Computed values

crystal	symmetry	functional	result
Sm3Cu4Ge4	Immm	DFT-r2SCAN	mean Bader basin volume (Sm) 18.2 Å³; mean Bader basin volume (Cu) 14.8 Å³; mean Bader basin volume (Ge) 21.6 Å³
Sr2MnPt4Sb3	P-4m2	DFT-r2SCAN	mean Bader basin volume (Sr) 18.8 Å³; mean Bader basin volume (Mn) 14.4 Å³; mean Bader basin volume (Pt) 26.2 Å³; mean Bader basin volume (Sb) 22.7 Å³
Ca-Mg-Au-In compound Ca$_{2}$MgAu$_{2}$In$_{3}$	Cm	DFT-r2SCAN	mean Bader basin volume (Ca) 15.0 Å³; mean Bader basin volume (Mg) 8.2 Å³; mean Bader basin volume (Au) 32.8 Å³; mean Bader basin volume (In) 28.3 Å³
NiY$_{2}$B$_{4}$O$_{10}$	P2$_{1}$/c	r2SCAN+U	mean Bader basin volume (Y) 11.9 Å³; mean Bader basin volume (Ni) 8.8 Å³; mean Bader basin volume (B) 1.2 Å³; mean Bader basin volume (O) 11.6 Å³
Ba-Mg-Au-Ga compound BaMgAu$_{2}$Ga$_{2}$	P$\bar{3}$m1	DFT-r2SCAN	mean Bader basin volume (Ba) 28.8 Å³; mean Bader basin volume (Mg) 6.1 Å³; mean Bader basin volume (Au) 30.7 Å³; mean Bader basin volume (Ga) 20.5 Å³
potassium beryllium chromium sulfide (KBeCrS$_{3}$)	Cmcm	DFT-r2SCAN	mean Bader basin volume (K) 20.4 Å³; mean Bader basin volume (Be) 2.0 Å³; mean Bader basin volume (Cr) 9.7 Å³; mean Bader basin volume (S) 28.3 Å³
Rh2CrGa	Fm-3m	DFT-r2SCAN	mean Bader basin volume (Rh) 16.7 Å³; mean Bader basin volume (Cr) 9.8 Å³; mean Bader basin volume (Ga) 11.3 Å³
calcium tungsten oxide (Ca$_{3}$WO$_{6}$)	P2$_{1}$/c	DFT-r2SCAN	mean Bader basin volume (Ca) 11.6 Å³; mean Bader basin volume (W) 8.5 Å³; mean Bader basin volume (O) 14.2 Å³
calcium lanthanum zinc germanide (Ca$_{2}$LaZn$_{2}$Ge$_{2}$)	R$\bar{3}$m	r2SCAN+rVV10	mean Bader basin volume (Ca) 29.0 Å³; mean Bader basin volume (La) 23.3 Å³; mean Bader basin volume (Zn) 21.0 Å³; mean Bader basin volume (Ge) 29.5 Å³
KNa2SbBr6	R3	r2SCAN+rVV10	mean Bader basin volume (K) 21.9 Å³; mean Bader basin volume (Na) 9.6 Å³; mean Bader basin volume (Sb) 21.0 Å³; mean Bader basin volume (Br) 42.4 Å³
Ta-Rh-Zn compound TaRh$_{2}$Zn	I4/mmm	DFT-r2SCAN	mean Bader basin volume (Ta) 12.8 Å³; mean Bader basin volume (Rh) 17.2 Å³; mean Bader basin volume (Zn) 11.2 Å³
lead cobalt vanadium oxide (PbCo$_{2}$V$_{2}$O$_{8}$)	I4$_{1}$cd	r2SCAN+U	mean Bader basin volume (Pb) 21.4 Å³; mean Bader basin volume (Co) 8.9 Å³; mean Bader basin volume (V) 7.4 Å³; mean Bader basin volume (O) 13.5 Å³
Sr5Pt4	Pnma	DFT-r2SCAN	mean Bader basin volume (Sr) 20.1 Å³; mean Bader basin volume (Pt) 37.6 Å³
Li2SnGeBr6	R3	r2SCAN+rVV10	mean Bader basin volume (Li) 3.9 Å³; mean Bader basin volume (Sn) 25.9 Å³; mean Bader basin volume (Ge) 20.4 Å³; mean Bader basin volume (Br) 37.7 Å³
gallium bromide (GaBr$_{2}$)	Pnna	r2SCAN+rVV10	mean Bader basin volume (Ga) 18.3 Å³; mean Bader basin volume (Br) 36.7 Å³
Ni-Pd-Pt compound NiPdPt$_{4}$	P4/mmm	DFT-r2SCAN	mean Bader basin volume (Ni) 9.6 Å³; mean Bader basin volume (Pd) 13.9 Å³; mean Bader basin volume (Pt) 15.9 Å³
V3Co2Pt2	Cmmm	DFT-r2SCAN	mean Bader basin volume (V) 9.9 Å³; mean Bader basin volume (Co) 12.3 Å³; mean Bader basin volume (Pt) 19.3 Å³
Sr4PdCu3	Pmm2	DFT-r2SCAN	mean Bader basin volume (Sr) 23.1 Å³; mean Bader basin volume (Pd) 36.2 Å³; mean Bader basin volume (Cu) 31.9 Å³
HfTiCN	R3m	DFT-r2SCAN	mean Bader basin volume (Hf) 10.6 Å³; mean Bader basin volume (Ti) 8.1 Å³; mean Bader basin volume (C) 13.0 Å³; mean Bader basin volume (N) 12.2 Å³
calcium palladium germanide (Ca$_{2}$PdGe$_{2}$)	C2/m	DFT-r2SCAN	mean Bader basin volume (Ca) 14.3 Å³; mean Bader basin volume (Pd) 24.5 Å³; mean Bader basin volume (Ge) 27.9 Å³
CsRbMgF4	I4mm	DFT-r2SCAN	mean Bader basin volume (Cs) 32.2 Å³; mean Bader basin volume (Rb) 25.2 Å³; mean Bader basin volume (Mg) 4.6 Å³; mean Bader basin volume (F) 15.0 Å³
Bi	C2/m	r2SCAN+rVV10	mean Bader basin volume (Bi) 33.1 Å³
MnP$_{2}$O$_{7}$	P$\bar{1}$	r2SCAN+U	mean Bader basin volume (Mn) 6.5 Å³; mean Bader basin volume (P) 2.8 Å³; mean Bader basin volume (O) 14.9 Å³
calcium silver gallium silicide (Ca$_{3}$AgGa$_{3}$Si$_{2}$)	P$\bar{6}$2m	DFT-r2SCAN	mean Bader basin volume (Ca) 13.7 Å³; mean Bader basin volume (Ag) 24.1 Å³; mean Bader basin volume (Ga) 21.0 Å³; mean Bader basin volume (Si) 28.1 Å³
calcium cobalt platinum silicide (Ca$_{2}$CoPt$_{3}$Si$_{4}$)	P$\bar{4}$m2	DFT-r2SCAN	mean Bader basin volume (Ca) 12.7 Å³; mean Bader basin volume (Co) 14.6 Å³; mean Bader basin volume (Pt) 25.7 Å³; mean Bader basin volume (Si) 12.9 Å³
silver rhodium fluoride (AgRhF$_{6}$)	P$\bar{1}$	DFT-r2SCAN	mean Bader basin volume (Ag) 15.8 Å³; mean Bader basin volume (Rh) 10.2 Å³; mean Bader basin volume (F) 13.7 Å³
La-Cu-Zn compound La$_{3}$Cu$_{2}$Zn$_{3}$	Cmcm	DFT-r2SCAN	mean Bader basin volume (La) 24.9 Å³; mean Bader basin volume (Cu) 19.5 Å³; mean Bader basin volume (Zn) 21.5 Å³
La-Y-Ga compound LaYGa	Pnma	DFT-r2SCAN	mean Bader basin volume (La) 29.0 Å³; mean Bader basin volume (Y) 20.3 Å³; mean Bader basin volume (Ga) 38.1 Å³
Ba-Ir-Cu-Zn compound Ba$_{4}$IrCuZn$_{2}$	P$\bar{6}$m2	r2SCAN+rVV10	mean Bader basin volume (Ba) 46.7 Å³; mean Bader basin volume (Ir) 33.2 Å³; mean Bader basin volume (Cu) 25.2 Å³; mean Bader basin volume (Zn) 22.7 Å³
barium indium oxide (Ba$_{4}$InO)	Cmcm	r2SCAN+rVV10	mean Bader basin volume (Ba) 35.2 Å³; mean Bader basin volume (In) 61.9 Å³; mean Bader basin volume (O) 16.2 Å³
RePO$_{3}$Cl$_{6}$	P2$_{1}$/c	r2SCAN+rVV10	mean Bader basin volume (Re) 10.4 Å³; mean Bader basin volume (P) 4.9 Å³; mean Bader basin volume (O) 16.3 Å³; mean Bader basin volume (Cl) 30.4 Å³
Sc-Ga compound ScGa	Cmcm	DFT-r2SCAN	mean Bader basin volume (Sc) 12.7 Å³; mean Bader basin volume (Ga) 27.1 Å³